Calculated properties

bare α-Al2O3(0001), surface Al atom (bonded to 5 O; 1.6 Å below the adsorbate-free surface's top heavy atom) beside reacted WF6 (split into F4W (on Al and O) and 2 × F (on Al)), coverage 0.73 per nm² by r²SCAN ΔSCF on r²SCAN+rVV10 geometries (remark: its lab check passed, but had no case like this; other products may be lower) -> XPS chemical shift of Al 2p3/2 from the substrate component 0.85 eV, ΔBE_initial(Al 2p3/2) vs. substrate peak 0.76 eV, final-state component of the Al 2p3/2 CLS (referenced to the substrate line) 0.09 eV